According to GGA-PBEsol, Mo2Co3Ni3 [Pmmm] has a N(EF) of 1.202 states/eV per atom.